Simulation summary

monoclinic Ba2Bi2O5 in P2_1/c by r²SCAN, of the electrons alone, at long wavelengths => optical index n 2.181, birefringence 0.186
orthorhombic CaZrO3 in Pnma by PBEsol, of the electrons alone, at long wavelengths => optical index n 2.163, birefringence 0.024; vs observed: refractive index 2.05 (orthorhombic perovskite, at 589 nm, least principal value)